At the Boltzmann equation in r2SCAN+U level, Bi<sub>2</sub>NiO<sub>6</sub>Tc in C2/c shows a coherence fraction κ<sub>C</sub>/κ<sub>L</sub> at 300 K (r2SCAN+U, BTE) of 20.71 % and a mean relative phonon linewidth at 300 K (BTE, r2SCAN+U) of 3.98 %.
According to Boltzmann equation in r2SCAN+U, trilayer nickelate La<sub>4</sub>Ni<sub>3</sub>O<sub>8</sub> has a coherence fraction κ<sub>C</sub>/κ<sub>L</sub> at 300 K (r2SCAN+U, BTE) of 9.00 % and a mean relative phonon linewidth at 300 K (r2SCAN+U) of 2.9 %.
At the Boltzmann equation in r2SCAN+U level, SrCu2O3 in Cmmm shows a coherence fraction κ<sub>C</sub>/κ<sub>L</sub> at 300 K (r2SCAN+U, BTE) of 3.54 % and a mean relative phonon linewidth at 300 K (r2SCAN+U) of 2.3 %.
According to Boltzmann equation in r2SCAN+U, CrO<sub>4</sub>U in Pbcn has a coherence fraction κ<sub>C</sub>/κ<sub>L</sub> at 300 K (r2SCAN+U, BTE) of 2.46 % and a mean relative phonon linewidth at 300 K (r2SCAN+U) of 0.9 %.
According to Boltzmann equation in r2SCAN+U, CoF<sub>6</sub>Mg in R-3 has a coherence fraction κ<sub>C</sub>/κ<sub>L</sub> at 300 K (r2SCAN+U, BTE) of 3.98 % and a mean relative phonon linewidth at 300 K (BTE, r2SCAN+U) of 2.07 %.
According to Boltzmann equation in r2SCAN+U, MgMnO4 in Cmcm has a coherence fraction κ<sub>C</sub>/κ<sub>L</sub> at 300 K (r2SCAN+U, BTE) of 6.00 % and a mean relative phonon linewidth at 300 K (BTE, r2SCAN+U) of 2.10 %.
At the Boltzmann equation in r2SCAN+U level, CdCuF<sub>7</sub>Sr in P2<sub>1</sub>/c shows a coherence fraction κ<sub>C</sub>/κ<sub>L</sub> at 300 K (r2SCAN+U, BTE) of 52.69 % and a mean relative phonon linewidth at 300 K (BTE, r2SCAN+U) of 6.31 %.
According to Boltzmann equation in r2SCAN+U, α-Cu3V2O8 in P-1 has a coherence fraction κ<sub>C</sub>/κ<sub>L</sub> at 300 K (r2SCAN+U, BTE) of 14.58 % and a mean relative phonon linewidth at 300 K (BTE, r2SCAN+U) of 4.07 %.
According to Boltzmann equation in r2SCAN+U, Ba<sub>3</sub>Fe<sub>2</sub>O<sub>9</sub>Te in P6<sub>3</sub>mc has a coherence fraction κ<sub>C</sub>/κ<sub>L</sub> at 300 K (r2SCAN+U, BTE) of 15.37 % and a mean relative phonon linewidth at 300 K (BTE, r2SCAN+U) of 2.36 %.
At the Boltzmann equation in r2SCAN+U level, ilmenite-type CuO<sub>3</sub>V in R-3 shows a coherence fraction κ<sub>C</sub>/κ<sub>L</sub> at 300 K (r2SCAN+U, BTE) of 15.24 %, a lattice thermal conductivity anisotropy κ<sub>max</sub>/κ<sub>min</sub> at 300 K (r2SCAN+U, BTE) of 1.90, a r2SCAN+U BTE phonon thermal conductivity κ<sub>ph</sub> in the direction of poorest heat conduction at 300 K of 2.20 W m-1 K-1, a mean relative phonon linewidth at 300 K (BTE, r2SCAN+U) of 4.68 % and a κ<sub>l</sub>,avg at T = 300 K from r²SCAN+U of 3.50 W m-1 K-1.
According to Boltzmann equation in r2SCAN+U, SrFeTeO6 in C2 has a coherence fraction κ<sub>C</sub>/κ<sub>L</sub> at 300 K (r2SCAN+U, BTE) of 3.02 % and a mean relative phonon linewidth at 300 K (BTE, r2SCAN+U) of 1.53 %.
According to Boltzmann equation in r2SCAN+U, spiroffite (Mn<sub>2</sub>O<sub>8</sub>Te<sub>3</sub>) has a coherence fraction κ<sub>C</sub>/κ<sub>L</sub> at 300 K (r2SCAN+U, BTE) of 21.13 % and a mean relative phonon linewidth at 300 K (BTE, r2SCAN+U) of 3.52 %.